First-principles data

LiBa3TaO6 (space group R-3c) by r²SCAN → mean Li Bader volume 3.8 Å^3, mean Ba Bader volume 23.7 Å^3, mean Ta Bader volume 8.9 Å^3, mean O Bader volume 15.6 Å^3
ThOI (space group R-3m) by HSE06 → theoretical minimum direct band gap 1.27 eV, theoretical Eg (with SOC) 0.98 eV, theoretical direct gap Eg,dir with spin-orbit coupling included 1.25 eV
Nb2NiGa3 (space group P63/mmc) by r²SCAN → Nb 4d contribution to N(EF) in states per eV per Nb atom 0.52, Ni 3d contribution to N(EF) in states per eV per Ni atom 0.41, Ga 4s contribution to N(EF) in states per eV per Ga atom 0.007, Ga 4p contribution to N(EF) in states per eV per Ga atom 0.085
spodiosite-type Ca2(AsO4)Cl by HSE06 → theoretical Eg 5.78 eV
HfCu2Zn3 (space group P6/mmm) by r²SCAN → width of the energy range where the principal components of Re ε differ in sign 0.00 eV, mean imaginary dielectric constant ε₂ due to interband transitions at wavelengths of 800 to 2500 nm 47
La3ZnN (space group Pm-3m) by r2SCAN+rVV10 → density of states at the Fermi level 0.78 per eV per atom
C24H16Cl4Hg2N6 (space group P-1) by r2SCAN+rVV10 → NN C–H separation 1.08 Å, NN C–N separation 1.33 Å, NN Hg–Cl separation 2.38 Å
Zr3CoIr2Ga2Al (space group Amm2) by r²SCAN → DOS at EF with SOC 0.46 per eV per atom
FrAgCu2Cl4 (space group I222) by r2SCAN+rVV10 → energy above the convex hull 61 meV/atom, ρ 4.36 g/cc, DFT+SOC formation energy -1.014 eV per atom
TmWO4Cl (space group P-1) by r2SCAN shifted to the HSE06 gap (remark: 4f levels left out) → photon energy at which the direct absorption coefficient reaches 1 μm⁻¹ 5.18 eV, theoretical onset energy in excess of the band gap Eg 0.45 eV, photon energy at which the direct absorption coefficient reaches 10 μm⁻¹ 5.74 eV, direct contribution to the absorption coefficient at 589 nm 0.00 per μm, maximum theoretical PV efficiency for a 0.5-micrometer-thick absorber (direct absorption only) 0.0 %
NiCu2 (space group Cmcm) by r²SCAN → nearest-neighbour spacing d(Cu–Cu) 2.47 Å, NN Ni–Cu separation 2.47 Å
Ba3Mg2In4 (space group C2/m) by r²SCAN (remark: metallic, and in good metals electrons carry most of the heat) → bulk modulus divided by modulus of rigidity 1.84, P-wave velocity VP 3.23 km s⁻¹, transverse sound velocity 1.81 km s⁻¹, mean sound velocity vm 2.02 km s⁻¹, Debye temperature TD 184 K, lower limit of lattice thermal conductivity 0.36 W/(m·K)
In2Se5 (space group C2/m) by GW (G0W0 from r2SCAN) → theoretical Eg 1.65 eV
KTl2F8 (space group C2/m) by r²SCAN → formation energy from the elements -2.05 eV per atom
YNi3Ga2 (space group P6/mmm) by r²SCAN → unscreened free-electron (Drude) plasma energy 5.29 eV, smallest eigenvalue of the unscreened plasma frequency tensor 3.64 eV, lowest-energy plasmon 15.69 eV, −ε1/ε2 at 633 nm 0.51, solar-weighted absorptance of an optically thick sample 40 %, fraction of daylight transmitted by a 10-nm-thick film 44 %
Rh2PdGe2 (space group P4/mbm) by r²SCAN → Drude plasma frequency 4.33 eV, square root of the mean-square Fermi velocity 5.20 ×10⁵ m/s, interconnect figure of merit ρλ 14.8 ×10⁻¹⁶ Ω m², minimum plasma frequency 3.88 eV, largest intraband plasma frequency 5.12 eV, figure of merit ρλ along the optimal transport axis 10.9 ×10⁻¹⁶ Ω m²